Simulation summary

We ran LAK with a full core hole on r2SCAN geometries on an O atom (of a hydroxyl; neighbours In at 2.17 Å (which has 6 O), In at 2.35 Å (6 O); H at 0.995 Å; 0.99 Å from the defect) at interstitial H (charge +1; as a hydroxyl; nearest metals In at 2.4 Å, In at 2.4 Å, In at 2.8 Å, In at 2.9 Å and In at 3.3 Å) in a-In2O3 (1 eV broadening applied, energy calibrant: measured ZnO peak) (remark: not checked against measurements; a learned potential made the glass) and found that its O K-edge XANES peak height (absolute cross section, peak 1 of 4) is 0.83 Mb, its O K-edge absorption cross section at the 2nd of 4 peaks is 1.06 Mb, its peak absorption cross section σ_peak at the oxygen K edge (3rd peak out of 4) is 1.07 Mb and its oxygen K-edge X-ray absorption cross section at peak 4 of 4 is 0.40 Mb.
We ran r2SCAN with half a core hole on an O atom (neighbours Ga at 1.93 Å (which has 4 O), Zn at 1.98 Å (5 O), Zn at 2.14 Å (4 O), In at 2.15 Å (6 O)) in a-InGaZnO4 (no defects, quench #3, broadening = 1 eV, energy calibrated to expt. ZnO peak) (remark: not checked against measurements; a learned potential made the glass) and found that its O K-edge XANES peak height (absolute cross section, peak 1 of 3) is 1.50 Mb, its O K-edge absorption cross section at the 2nd of 3 peaks is 0.90 Mb and its peak absorption cross section σ_peak at the oxygen K edge (3rd peak out of 3) is 0.49 Mb.
When an O atom (neighbours In at 2.13 Å (which has 6 O), In at 2.15 Å (6 O), In at 2.18 Å (5 O)) in amorphous In-Ga-Zn oxide (In:Ga:Zn = 3:1:2) (defect-free, quenched sample 2, 1 eV broadening, energy scale calibrated to ZnO's measured peak) is calculated with r2SCAN with half a core hole (remark: not checked against measurements; a learned potential made the glass), the O K-edge XANES peak height (absolute cross section, peak 1 of 3) is 0.91 Mb, the O K-edge absorption cross section at the 2nd of 3 peaks is 0.83 Mb and the peak absorption cross section σ_peak at the oxygen K edge (3rd peak out of 3) is 1.00 Mb.
We ran r2SCAN with half a core hole on an O atom (neighbours Ga at 1.93 Å (which has 4 O), Zn at 1.98 Å (4 O), Zn at 1.99 Å (5 O), In at 2.17 Å (6 O); 2.52 Å from the defect) at an O vacancy (charge 0; the missing O was bonded to 1 In, 1 Ga and 2 Zn; nearest metals Zn at 1.5 Å, Ga at 1.7 Å, In at 1.9 Å, Zn at 2.6 Å and Zn at 3.6 Å) in In-Ga-Zn oxide (amorphous, 2:1:2 metal atomic ratio) (1 eV broadening applied, energy calibrant: measured ZnO peak) (remark: not checked against measurements; a learned potential made the glass) and found that its O K-edge XANES peak height (absolute cross section, peak 1 of 3) is 1.08 Mb, its O K-edge absorption cross section at the 2nd of 3 peaks is 0.91 Mb and its peak absorption cross section σ_peak at the oxygen K edge (3rd peak out of 3) is 0.71 Mb.
We ran LAK with a full core hole on r2SCAN geometries on an O atom (neighbours In at 2.12 Å (which has 6 O), In at 2.19 Å (6 O), In at 2.20 Å (6 O)) in In-Ga-Zn oxide (amorphous, 10:1:1 metal atomic ratio) (no defects, quench #1, broadening = 1 eV, energy calibrated to expt. ZnO peak) (remark: not checked against measurements; a learned potential made the glass) and found that its O K-edge XANES peak height (absolute cross section, peak 1 of 3) is 0.94 Mb, its O K-edge absorption cross section at the 2nd of 3 peaks is 0.64 Mb and its peak absorption cross section σ_peak at the oxygen K edge (3rd peak out of 3) is 0.50 Mb.
When an O atom (neighbours In at 2.09 Å (which has 5 O), In at 2.18 Å (5 O), In at 2.27 Å (5 O), In at 2.41 Å (5 O); 2.61 Å from the defect) at an O vacancy (charge 0; the missing O was bonded to 2 In and 1 Ga; nearest metals In at 1.6 Å, In at 1.8 Å, Ga at 2.8 Å, In at 3.2 Å and In at 3.9 Å) in In-Ga-Zn oxide (amorphous, 4:1:1 metal atomic ratio) (1 eV broadening applied, energy calibrant: measured ZnO peak) is calculated with r2SCAN with a full core hole (remark: not checked against measurements; a learned potential made the glass; includes a lasting rearrangement of the glass), the O K-edge XANES peak height (absolute cross section, peak 1 of 4) is 1.10 Mb, the O K-edge absorption cross section at the 2nd of 4 peaks is 0.87 Mb, the peak absorption cross section σ_peak at the oxygen K edge (3rd peak out of 4) is 0.36 Mb and the oxygen K-edge X-ray absorption cross section at peak 4 of 4 is 0.45 Mb.
We ran r2SCAN with half a core hole on an O atom (neighbours Ga at 1.92 Å (which has 4 O), In at 2.12 Å (5 O), In at 2.15 Å (5 O); 2.53 Å from the defect) at an O vacancy (charge 0; the missing O was bonded to 3 Ga; nearest metals Ga at 1.5 Å, Ga at 1.7 Å, Ga at 2.5 Å, In at 3.0 Å and Ga at 3.3 Å) in amorphous indium-gallium oxide (1:1 In:Ga) (1 eV broadening applied, energy calibrant: measured ZnO peak) (remark: not checked against measurements; a learned potential made the glass) and found that its O K-edge XANES peak height (absolute cross section, peak 1 of 4) is 1.24 Mb, its O K-edge absorption cross section at the 2nd of 4 peaks is 0.66 Mb, its peak absorption cross section σ_peak at the oxygen K edge (3rd peak out of 4) is 0.81 Mb and its oxygen K-edge X-ray absorption cross section at peak 4 of 4 is 0.71 Mb.
We ran r2SCAN with a full core hole on an O atom (neighbours In at 2.08 Å (which has 4 O), In at 2.09 Å (5 O), In at 2.21 Å (6 O); 2.28 Å from the defect) at an O vacancy (charge +2; the missing O was bonded to 4 In; nearest metals In at 2.3 Å, In at 2.3 Å, In at 2.6 Å, In at 2.6 Å and In at 3.3 Å) in In-Ga-Zn oxide (amorphous, 4:2:3 metal atomic ratio) (1 eV broadening applied, energy calibrant: measured ZnO peak) (remark: not checked against measurements; a learned potential made the glass) and found that its O K-edge XANES peak height (absolute cross section, peak 1 of 4) is 1.16 Mb, its O K-edge absorption cross section at the 2nd of 4 peaks is 0.54 Mb, its peak absorption cross section σ_peak at the oxygen K edge (3rd peak out of 4) is 0.55 Mb and its oxygen K-edge X-ray absorption cross section at peak 4 of 4 is 0.52 Mb.
When an O atom (neighbours Zn at 1.98 Å (which has 4 O), In at 2.05 Å (5 O), In at 2.16 Å (6 O)) in amorphous In-Zn oxide (In:Zn = 1:1) (defect-free, quenched sample 2, 1 eV broadening, energy scale calibrated to ZnO's measured peak) is calculated with LAK with a full core hole on r2SCAN geometries (remark: not checked against measurements; a learned potential made the glass), the O K-edge XANES peak height (absolute cross section, peak 1 of 3) is 0.93 Mb, the O K-edge absorption cross section at the 2nd of 3 peaks is 0.92 Mb and the peak absorption cross section σ_peak at the oxygen K edge (3rd peak out of 3) is 0.35 Mb.
We ran r2SCAN with half a core hole on an O atom (neighbours Ga at 1.85 Å (which has 4 O), Ga at 1.95 Å (6 O), Ga at 2.00 Å (6 O)) in a-Ga2O3 (no defects, quench #2, broadening = 1 eV, energy calibrated to expt. ZnO peak) (remark: not checked against measurements; a learned potential made the glass) and found that its O K-edge XANES peak height (absolute cross section, peak 1 of 3) is 1.40 Mb, its O K-edge absorption cross section at the 2nd of 3 peaks is 1.01 Mb and its peak absorption cross section σ_peak at the oxygen K edge (3rd peak out of 3) is 1.13 Mb.
We ran LAK with a full core hole on r2SCAN geometries on an O atom (neighbours In at 2.11 Å (which has 6 O), In at 2.17 Å (6 O), In at 2.17 Å (6 O)) in amorphous In-Ga oxide (In:Ga = 3:1) (defect-free, quenched sample 4, 1 eV broadening, energy scale calibrated to ZnO's measured peak) (remark: not checked against measurements; a learned potential made the glass) and found that its O K-edge XANES peak height (absolute cross section, peak 1 of 2) is 1.08 Mb and its O K-edge absorption cross section at the 2nd of 2 peaks is 0.87 Mb.
We ran r2SCAN with half a core hole on an O atom (neighbours Ga at 1.86 Å (which has 4 O), Ga at 2.06 Å (4 O), In at 2.18 Å (6 O), In at 2.33 Å (6 O); 2.35 Å from the defect) at an O vacancy (charge 0; the missing O was bonded to 1 In and 2 Ga; nearest metals Ga at 1.6 Å, In at 1.7 Å, Ga at 2.4 Å, Zn at 2.6 Å and In at 3.4 Å) in In-Ga-Zn oxide (amorphous, 3:1:1 metal atomic ratio) (1 eV broadening applied, energy calibrant: measured ZnO peak) (remark: not checked against measurements; a learned potential made the glass) and found that its O K-edge XANES peak height (absolute cross section, peak 1 of 2) is 1.13 Mb and its O K-edge absorption cross section at the 2nd of 2 peaks is 1.37 Mb.
We ran r2SCAN with a full core hole on an O atom (neighbours Zn at 2.01 Å (which has 4 O), Zn at 2.04 Å (4 O), In at 2.09 Å (5 O), In at 2.12 Å (6 O)) in amorphous In-Ga-Zn oxide (In:Ga:Zn = 5:1:6) (defect-free, quenched sample 4, 1 eV broadening, energy scale calibrated to ZnO's measured peak) (remark: not checked against measurements; a learned potential made the glass) and found that its O K-edge XANES peak height (absolute cross section, peak 1 of 3) is 0.95 Mb, its O K-edge absorption cross section at the 2nd of 3 peaks is 0.71 Mb and its peak absorption cross section σ_peak at the oxygen K edge (3rd peak out of 3) is 0.45 Mb.
When an O atom (neighbours Zn at 1.94 Å (which has 4 O), Zn at 1.98 Å (4 O), Zn at 1.99 Å (5 O), Zn at 2.15 Å (4 O); 3.55 Å from the defect) at an O vacancy (charge 0; the missing O was bonded to 4 Zn; nearest metals Zn at 1.5 Å, Zn at 1.9 Å, Zn at 2.2 Å, Zn at 2.3 Å and Zn at 3.3 Å) in amorphous indium-zinc oxide (1:3 In:Zn) (1 eV broadening applied, energy calibrant: measured ZnO peak) is calculated with r2SCAN with half a core hole (remark: not checked against measurements; a learned potential made the glass; includes a lasting rearrangement of the glass), the O K-edge XANES peak height (absolute cross section, peak 1 of 2) is 1.20 Mb and the O K-edge absorption cross section at the 2nd of 2 peaks is 0.98 Mb.
We ran r2SCAN with half a core hole on an O atom (neighbours Ga at 1.82 Å (which has 4 O), Ga at 1.84 Å (4 O), Zn at 2.25 Å (5 O), Zn at 2.41 Å (5 O)) in In-Ga-Zn oxide (amorphous, 1:3:2 metal atomic ratio) (no defects, quench #2, broadening = 1 eV, energy calibrated to expt. ZnO peak) (remark: not checked against measurements; a learned potential made the glass) and found that its O K-edge XANES peak height (absolute cross section, peak 1 of 3) is 1.43 Mb, its O K-edge absorption cross section at the 2nd of 3 peaks is 1.30 Mb and its peak absorption cross section σ_peak at the oxygen K edge (3rd peak out of 3) is 0.51 Mb.
We ran r2SCAN with half a core hole on an O atom (of a hydroxyl; neighbours Zn at 1.97 Å (which has 4 O), In at 2.15 Å (5 O); H at 0.970 Å; 0.97 Å from the defect) at interstitial H (charge +1; as a hydroxyl; nearest metals Zn at 2.5 Å, In at 2.5 Å, Zn at 2.8 Å, In at 2.8 Å and Zn at 2.8 Å) in In-Ga-Zn oxide (amorphous, 1:3:6 metal atomic ratio) (1 eV broadening applied, energy calibrant: measured ZnO peak) (remark: not checked against measurements; a learned potential made the glass) and found that its O K-edge XANES peak height (absolute cross section, peak 1 of 2) is 0.58 Mb and its O K-edge absorption cross section at the 2nd of 2 peaks is 1.82 Mb.
When the mean spectrum of 8 random O atoms in In-Ga-Zn oxide (amorphous, 1:1:4 metal atomic ratio) (no defects, quench #4, broadening = 1 eV, energy calibrated to expt. ZnO peak) is calculated with r2SCAN with half a core hole (remark: not checked against measurements; a learned potential made the glass), the σ_peak of the O K-edge absorption (single peak) is 1.11 Mb.
We ran r2SCAN with half a core hole on an O atom (neighbours In at 2.11 Å (which has 6 O), In at 2.16 Å (6 O), In at 2.27 Å (6 O), In at 2.39 Å (6 O)) in In-Ga-Zn oxide (amorphous, 2:2:1 metal atomic ratio) (no defects, quench #3, broadening = 1 eV, energy calibrated to expt. ZnO peak) (remark: not checked against measurements; a learned potential made the glass) and found that its O K-edge XANES peak height (absolute cross section, peak 1 of 3) is 1.16 Mb, its O K-edge absorption cross section at the 2nd of 3 peaks is 0.97 Mb and its peak absorption cross section σ_peak at the oxygen K edge (3rd peak out of 3) is 0.44 Mb.
When an O atom (neighbours Ga at 1.84 Å (which has 5 O), Zn at 1.91 Å (4 O), Zn at 1.97 Å (4 O)) in In-Ga-Zn oxide (amorphous, 1:1:2 metal atomic ratio) (no defects, quench #3, broadening = 1 eV, energy calibrated to expt. ZnO peak) is calculated with r2SCAN with a full core hole (remark: not checked against measurements; a learned potential made the glass), the O K-edge XANES peak height (absolute cross section, peak 1 of 2) is 1.19 Mb and the O K-edge absorption cross section at the 2nd of 2 peaks is 0.73 Mb.
When an O atom (neighbours Ga at 2.03 Å (which has 5 O), In at 2.03 Å (4 O), In at 2.14 Å (5 O), In at 2.39 Å (7 O); 2.75 Å from the defect) at an O vacancy (charge +2; the missing O was bonded to 3 In and 1 Zn; nearest metals In at 2.4 Å, Zn at 2.5 Å, In at 2.6 Å, In at 2.6 Å and In at 3.4 Å) in In-Ga-Zn oxide (amorphous, 2:1:1 metal atomic ratio) (1 eV broadening applied, energy calibrant: measured ZnO peak) is calculated with r2SCAN with a full core hole (remark: not checked against measurements; a learned potential made the glass), the O K-edge XANES peak height (absolute cross section, peak 1 of 3) is 0.76 Mb, the O K-edge absorption cross section at the 2nd of 3 peaks is 0.75 Mb and the peak absorption cross section σ_peak at the oxygen K edge (3rd peak out of 3) is 0.79 Mb.